Crystal; Symmetry; System; Theory; Work function [eV]
Ti4Ta2C5; C2/m, No. 12; (131) slab; r2SCAN meta-GGA; 3.86